thermal ALD of CoSi on Co/Si-terminated CoSi(100) from CoH(PF3)4, then SiH2I2, doses: 10 Pa for 2 s then 100 Pa for 10 s, with 5 s purges | a mean-field microkinetic model on optB88-vdW//rev-vdW-DF2 (worse than guessing on published processes) (remark: this model missed its lab check; growth from the precursor alone may be false; no growth of CoSi, with solid SiP favoured; that may be false, as this functional puts deposition too far uphill; not yet steady) | net per-cycle Co growth at 100 °C 0.00 atoms/nm² | net per-cycle Si growth at 100 °C 0.00 atoms/nm² | net per-cycle Co growth at 200 °C 0.00 atoms/nm² | net per-cycle Si growth at 200 °C 0.0069 atoms/nm² | net per-cycle Co growth at 300 °C 0.0099 atoms/nm² | net per-cycle Si growth at 300 °C 0.020 atoms/nm²
wurtzite-type ZnO with cadmium substituted on 33.3% of the cation sites, stress-free, one quasi-random Zn32Cd16O48 cell | r²SCAN+rVV10 | average AIM (Bader) charge of Zn 1.29 e | average AIM (Bader) charge of Cd 1.21 e | average AIM (Bader) charge of O -1.26 e